First-principles data

| Crystal | Symmetry | Theory | Net magnetic moment [μB/atom] |
|---|---|---|---|
| O2 Tc1 | No. 14 | r²SCAN | 0.00 |
| Al1 Mg1 Si1 | No. 62 | PBEsol | 0.00 |
| C2 Na2 Pd1 | No. 164 | r2SCAN+rVV10 | 0.00 |
| Au4 Sr5 | No. 14 | PBEsol | 0.00 |
| LiIr3 | P63/mmc | r²SCAN | 0.30 |
| Bf-TiB | - | r²SCAN | 0.00 |
| As2 Cu1 Li1 Sr2 | No. 187 | r2SCAN+rVV10 | 0.00 |
| Sr2CdZn3O6 | P1 | r²SCAN | 0.00 |